wurtzite Al0.75Sc0.25N doped with 8.33% Y on the cation sites, (0001) film, biaxial strain ε = -2%, one Al32Sc12Y4N48 quasirandom cell, no domain walls by LDA (remark: not checked against measurements) -> piezoelectric stress coefficient e33 2.08 C/m2, piezoelectric stress coefficient e31 -0.81 C/m2, piezoelectric stress coefficient e15 -0.48 C/m2, effective piezoelectric stress coefficient e31,f of a clamped film -1.97 C/m2
isolated Ca⁰–Hg⁰ atom pair, lowest electronic state found, positive when Hg carries the partial positive charge by scalar-relativistic r²SCAN -> dipole moment with the atoms 0.7 Å apart -3.06 D, dipole moment with the atoms 0.8 Å apart -2.64 D, dipole moment with the atoms 0.9 Å apart -3.01 D, dipole moment with the atoms 1 Å apart -3.83 D, dipole moment with the atoms 1.1 Å apart -4.77 D, dipole moment with the atoms 1.2 Å apart -5.62 D
gas-phase ligand exchange WH2Cp2 + AlCl3 → WHCp2Cl + AlHCl2 by PW6B95-D3(BJ)//ωB97X-D3(BJ) (remark: not checked against measurements; the saddle lies below the separated products) -> 298 K activation enthalpy for the singlet channel measured from the separated-reactant asymptote 23.4 kJ mol⁻¹
amorphous-phase InGaZnO4, Ga atom (bonded to 5 O; 3.17 Å from the defect) at interstitial H (charge -1; as a hydroxyl; nearest metals In at 2.4 Å, Zn at 2.5 Å, Ga at 2.6 Å, Zn at 2.9 Å and In at 3.0 Å) by r2SCAN (remark: such values missed their lab check; a learned potential made the glass; the structure isn't a minimum in HSE06; it may ionize in a larger cell; metals trap two of the electrons, and in HSE06 such forms are almost never as stable as charge +1) -> nuclear quadrupole coupling constant C_Q of ⁷¹Ga -14.5 MHz, asymmetry parameter η of the electric field gradient tensor 0.47
vapor-phase Ga(SiH3)3 splitting into neutral Ga(SiH3)2 and SiH3 fragments by r²SCAN-D4//ωB97X-D3(BJ) (remark: not checked against measurements) -> bond dissociation energy at 0 K 2.66 eV
gaseous Al(acac)2, name: bis(acetylacetonato)aluminium by PBE0-D3(BJ)//ωB97X-D3(BJ) (remark: not checked against measurements) -> VIE 4.98 eV, AIE 4.62 eV, vertical EA 0.71 eV
reaction Mo((CH3)3CN)(NH3)* → Mo((CH3)3CNH)(NH2)* on Mo/N-terminated β-Mo2N(001) by RPBE//rev-vdW-DF2 -> intrinsic activation energy of the surface step, from the adsorbed reactant 1.26 eV
AlN(0001) with 0.75 ML OH and 0.25 ML H2O on the top-layer Al sites, etch step *Al + *OH + HF(g) + HF(g) → *Al-F + HF(g) + H2O(g) (HF turning OH into H2O, with a second HF as the proton's relay), cell area 1.00 nm² by RPBE//r²SCAN+rVV10 (remark: not checked against measurements; other bonds change too; the polar slab has an unscreened field; the surface is metastable, as it has a lower form) -> energy change on co-adsorbing the two unreacted molecules (negative means bound) -0.84 eV, ΔE (separated reactants → separated products) -0.53 eV, energy of reaction from infinitely separated reactants to surface-bound products prior to desorption -0.49 eV, desorption energy E_des of both gas-phase products -0.04 eV